DFT results

When Rb3NiH6 in Fm-3m, #225 is calculated with r²SCAN, the formation energy is -0.2 eV/atom.
We ran GGA-PBEsol on antiperovskite Ca3SnO in Pm-3m and found that its formation energy is -1.7 eV/atom.